Computed values

Task: estimate the mTASK result for Au2GeSe3 in Cmc21.
Answer: hole effective mass mh* harmonically averaged over directions 0.790 m_e

Q: What does r2SCAN meta-GGA give for Li3NbS3Se in R3m (remark: doubtful)?
A: The hole effective mass mh* harmonically averaged over directions is 2.125 m_e.

Task: estimate the rev-vdW-DF2 result for Sc2Zn2O5 in P-3m1 (remark: doubtful).
Answer: hole effective mass mh* harmonically averaged over directions 1.297 m_e

Q: What does WC give for Li2Ba2PBi in P-6m2?
A: The hole effective mass mh* harmonically averaged over directions is 0.228 m_e.

Task: estimate the DFT (PBEsol) result for ZnCN2 in R-3m (remark: doubtful).
Answer: hole effective mass mh* harmonically averaged over directions 0.868 m_e

Q: What does r2SCAN meta-GGA give for TiSn3O8 in Immm (-1% biaxial strain in the (001) plane)?
A: The hole effective mass mh* harmonically averaged over directions is 1.530 m_e, the strain energy is 4.634 meV/atom and the mean in-plane stress σ∥ (positive = tensile) is -5.968 GPa.

Q: What does r2SCAN meta-GGA give for Pb5SSe2Te2 in R3m?
A: The hole effective mass mh* harmonically averaged over directions is 0.159 m_e and the configurational energy relative to the ordered R-3m structure containing 29% unlike pairs is -0.084 meV/atom.

Q: What does r2SCAN meta-GGA give for LiLuO2 in I41/amd (biaxially strained by -0.75% in the (110) plane)?
A: The hole effective mass mh* harmonically averaged over directions is 0.931 m_e, the strain energy is 1.145 meV/atom and the mean in-plane stress σ∥ (positive = tensile) is -1.622 GPa.